First-principles data

Calculations on CsErO2 [Pbca] with DFT-HSE06 (remark: 4f levels left out) yield a computed band gap of 4.79 eV.
Calculations on ZnAlAsSe [Pmm2] with DFT-HSE06 yield a computed band gap of 1.93 eV.
With DFT-HSE06, we obtain for Be₅Si₂N₆ [Pmm2] a computed band gap of 4.34 eV.
With DFT-HSE06, we obtain for LiMg₂InSb₄ [Pc] a computed band gap of 0.84 eV.
Calculations on diaspore-type gallium oxyhydroxide with DFT-r2SCAN yield a computed band gap of 4.26 eV. Measurements on GaO(OH) (α, orthorhombic, Pnma) find an optical gap of 5.27 eV (direct allowed, sol-gel film on quartz annealed at 300 C, UV-VIS absorption).
Calculations on CdIn₂GeN₄ [Pnma] with DD-r2SCANH with spin-orbit coupling yield a computed band gap of 1.51 eV.
Calculations on tetragonal platinum(II) oxide with DFT-r2SCAN yield a computed band gap of 0.00 eV. In experiments on PtO (phase not stated), the band gap is 1.3 eV (anodic passive film on the metal).
Calculations on CaTi2O5 [Pmmn] with DFT-r2SCAN yield a computed band gap of 3.53 eV.
With r2SCAN+U, we obtain for Sm7Mo7O30 [P-1] (remark: 4f levels left out) a computed band gap of 1.04 eV.
Calculations on Zn2Sn3O8 [C2/m] with DFT-r2SCAN yield a computed band gap of 1.98 eV.
With DFT-HSE06, we obtain for IrPTe [Pbca] a computed band gap of 1.62 eV.
Calculations on CaO2 [P-6m2] with TASK yield a computed band gap of 3.26 eV.